First-principles data

crystal & system & theory & remark & segregation energy per In atom from the film center, negative if favored [eV per In] \\
\hline
a free-standing (0001) film of 7 cation layers cut from α (corundum, R-3c) Al2O3 & indexed on a 4.8 × 4.8 × 13.0 Å cell, 2×2 cell, bare, doped with 1 In for Al per 78 Å² cell, dopants in the second cation layer & r2SCAN on r2SCAN+rVV10 geometries & the same calculation in r2SCAN+rVV10 missed its lab check & -0.201 \\